Task: estimate the r²SCAN+rVV10 with PBEsol's Born charges and ε∞ result for a rutile cell of 8 TiO$_{2}$ formula units with 1 Ti replaced with Al and 1 H inserted interstitially (lowest-energy configuration found, (101) film epitaxially strained to IrO$_{2}$, space group P1, ideal rutile axes, single domain at 0 K and constant strain) (remark: this method missed its lab check; for one orientation of the dopants; the cell is polar, so this may be a frozen ferroelectric's response; undoped rutile TiO2 comes out much too soft).
Answer: permittivity between fields of ±1 MV/cm (normal to the film) 124, polarization induced by 1 MV/cm (normal to the film, in the stiffer sense) 9.50 μC/cm² and energy density stored at 1 MV/cm (normal to the film, in the stiffer sense) 4.57 J/cm³

Q: What does r²SCAN with HSE06 band edges give for the Ru interstitial (Ru$_\text{i}$) in cubic boron arsenide (best-case growth conditions for incorporation, μ_Ru = -1.35 eV with the elemental standard state as zero) (remark: a lower state may be missing; the defect may not keep this charge in a larger cell; not checked against measurements)?
A: The formation energy with Fermi level at valence band top (charge -2) is 10.28 eV.

Task: estimate the DFT-PBEsol result for AlN (wurtzite), B content 25% of all cation sites, adjacent basal planes filled in turn by B (fully relaxed Al$_{36}$B$_{12}$N$_{48}$ supercell, single-domain) (remark: not checked against measurements).
Answer: piezoelectric constant e33 1.44 C/m², piezoelectric constant e31 -0.47 C/m², piezoelectric constant e15 -0.41 C/m² and piezoelectric constant e31,f of a clamped film -0.89 C/m²

Q: What does r²SCAN+rVV10 give for the reaction Ru(tmm)(CO)3 → C7H5O3Ru* + H* (by C-H scission; Ru(tmm)(CO)3 = tricarbonyl(trimethylenemethane)ruthenium) at a full inhibitor layer of (dimethylamino)trimethylsilane (bound by SiMe3(NMe2) → SiC5H14N* + ½ H2; 2.0 per nm²) on bare Mo(110) (1.54 nm² cell) (remark: not checked against measurements)?
A: The reaction energy (from the separated reactants to the adsorbed products) is -1.54 eV.

Task: estimate the DFT-PBEsol result for orthorhombic KAu$_{3}$Sn$_{3}$ in Pmmn (r2SCAN-optimized geometry with lattice parameters a < b < c).
Answer: ballistic conductance per area (across the (111) plane) 0.375 ×10¹⁵ S/m²

Task: estimate the r²SCAN-D4//ωB97X-D3(BJ) result for the gas-phase EI fragmentation pathway IrCl2(OH) + e⁻ → [IrCl2]⁺ + OH + 2e⁻ (remark: not checked against measurements; a ground state's spin is unsure).
Answer: thermochemical threshold energy at 0 K 12.40 eV

Task: estimate the r²SCAN+rVV10 on rev-vdW-DF2 geometries result for an ordered monolayer of the thiol C12H23F3S (R-SH → RS* + ½ H2, R = 12,12,12-trifluorododecyl) on bare Cu(100) substrate (packing density 3.94 molecules/nm², 1 per supercell) (remark: this kind of calculation missed its lab check; without the metal adatoms that real thiolates bind; such changes were mostly too negative).
Answer: change in work function on coating -0.40 eV

Q: What does r²SCAN+rVV10 give for Al-doped polar orthorhombic HfO$_{2}$ (Pca2₁) with Al on 6.25% of cation sites and charge-compensating vacancies on 1.56% of O sites ((111) thin film, in-plane biaxial strain +1%, one Hf$_{30}$Al$_{2}$O$_{63}$ quasirandom supercell, homogeneous ferroelectric switching along the polar/spacer layer-exchange path) (remark: this method missed its lab check; real films switch at far lower fields)?
A: The intrinsic coercive field from the path's steepest slope (forward) is 13.0 MV/cm and the intrinsic coercive field from the path's steepest slope (backward) is 8.7 MV/cm.

Q: What does DFT-PBEsol give for Ba-doped polar orthorhombic HfO$_{2}$ (Pca2₁) with Ba on 3.12% of cation sites and charge-compensating vacancies on 1.56% of O sites (epitaxially strained to the (001) plane of the polar phase at -2% biaxial strain, in its own lowest-energy orientation, single Hf$_{31}$BaO$_{63}$ SQS) (remark: not checked against measurements)?
A: The energy relative to the polar Pca21 film is -22.4 meV per formula unit.

Q: What does PBEsol + Boltzmann transport give for ScCo2Si2 in I4/mmm (remark: the same calculation in r2SCAN missed its lab check)?
A: The electron mean free path at 295 K, as ρλ over the phonon-limited resistivity (along a) is 7.54 nm, the electron mean free path at 295 K, as ρλ over the phonon-limited resistivity (along c) is 9.62 nm, the current-weighted electron mean free path at 295 K (along a) is 8.85 nm and the current-weighted electron mean free path at 295 K (along c) is 9.94 nm.

Q: What does ωB97M-V/C-PCM//B3LYP-D4 give for the aqueous cleavage of the Ge-F bond of [GeF4-F]⁻ by OH⁻ (3 further explicit waters, etchant at 1 mol/L, associative path) (remark: this method missed its lab check; continuum solvation is poor at so high a charge)?
A: The Gibbs energy of the reactant complex relative to the separated reactants (25 °C) is 44.5 kJ/mol, the Gibbs energy of the first transition state relative to the separated reactants (Ge-O forms and H transfer, 25 °C) is 47.7 kJ/mol, the Gibbs energy of the intermediate relative to the separated reactants (adduct, 25 °C) is -75.3 kJ/mol, the Gibbs energy of the second transition state relative to the separated reactants (Ge-F breaks, 25 °C) is -9.9 kJ/mol and the Gibbs energy of the product complex relative to the separated reactants (25 °C) is -54.2 kJ/mol.

Task: estimate the r²SCAN + a Boltzmann size-effect model result for Pt2CuIn in P4/mmm ((111) top surface, current in that plane and perpendicular to [10-1], single crystal with fully diffuse surfaces) (remark: not checked against measurements; its bulk resistivity comes from a calculation that missed its lab check).
Answer: thin-film resistivity at 295 K (5 nm thick) 24.0 μΩ cm, thin-film resistivity at 295 K (10 nm thick) 16.8 μΩ cm and thin-film resistivity at 295 K (20 nm thick) 12.6 μΩ cm

Task: estimate the DFT-HSE06 result for a Si vacancy near the interface of SiO2 on 4H-SiC(11-20) (at a depth of 5.3 Å in the 4H-SiC from interface 2, site bound to 4 C) (remark: one site in one model; the defect moves or rebonds away from this site).
Answer: net spin moment (charge state 0) 2 μB, shortest distance across the vacancy, C-C (charge state 0) 1.57 Å and largest Hirshfeld spin of one atom, on C (charge state 0) 0.48 μB

Q: What does r²SCAN+rVV10 give for the reaction butanal → C4H7O* + H* (by C-H scission) on clean (001) surface of C54-type TiSi$_{2}$ (lateral cell area: 1.57 nm²) (remark: other bonds change too; the slab has a lower form)?
A: The C-H distance at the transition state (a bond that the reaction breaks) is 1.71 Å, the lower bound on the transition state's imaginary frequency is 721 cm-1 and the zero-point correction to the transition-state energy (relative to the separated reactants) is -0.12 eV.

Q: What does transition-state theory on optB88-vdW//r²SCAN+rVV10 give for the reaction Hf(NEtMe)4 → C12H31HfN4* + H* (by C-H scission; Hf(NEtMe)4 = tetrakis(ethylmethylamido)hafnium) at a full inhibitor layer of 3-hexyne (bound by hexyne → C6H9* + ½ H2; 3.4 per nm²), less one molecule per cell, on clean tungsten (110) surface (A = 1.48 nm², P = 10 Pa) (remark: not checked against measurements; assumes that the H is carried off; with estimated vibrations)?
A: The log10 of the net rate per site in s⁻¹, ignoring competing reactions (150 °C) is -2.0, the log10 of the net rate per site in s⁻¹, ignoring competing reactions (250 °C) is -3.0 and the log10 of the net rate per site in s⁻¹, ignoring competing reactions (350 °C) is -3.7.

Task: estimate the scalar-relativistic r²SCAN result for an isolated pair of neutral Sr and Hg atoms (lowest electronic state found, head-on collision, by centre-of-mass energy) (remark: not checked against measurements).
Answer: distance of closest approach (at 1 eV) 2.620 Å, distance of closest approach (at 3 eV) 2.259 Å, distance of closest approach (at 10 eV) 1.875 Å, distance of closest approach (at 30 eV) 1.545 Å, distance of closest approach (at 100 eV) 1.227 Å and distance of closest approach (at 300 eV) 0.972 Å